DFT results

ordered GaSe₀.₈₇₅S₀.₁₂₅ (space group Cm), Ge replacing Ga (GeGa) (site 2 of 8), 1 out of 16
functional: DFT-LDA
calculated energy of the lowest unoccupied state relative to the highest occupied state: 0.000 eV

Sn₃S₂Se₄ (space group P3m1), Cl replacing Se (ClSe) (site 4 of 4), 1 out of 16
functional: PET-OMAD-S+D3(BJ) (machine-learned potential)
ΔE_sub: -1.03 eV